1. bare rutile TiO2(110), recoil ejection of O from the surface, O knocked outward at 0° to the surface normal, starting 1.11 Å below the highest atom, 3 O-Ti bonds to the substrate, 1.15 nm² supercell at 0 K: r²SCAN mean length of its O-Ti bonds to the surface before the kick 1.97 Å, Bader charge on the kicked O atom before the kick -1.17 e, average QTAIM charge of the Ti atoms directly bonded to it before the impulse 2.24 e